First-principles data

laitakarite (Bi4Se3) [R-3m], V substituting for Bi (3-fold site), 1 in 16 / PET-OMat-S+D3(BJ) (machine-learned potential) / substitution energy: 1.95 eV
Ti2FeIn, film, in (110) orientation,, with a thickness of about 8 Å, orientation given in the ordered crystal's own axes / r²SCAN / density of states within about 0.2 eV of the Fermi level: 0.812 states/eV per atom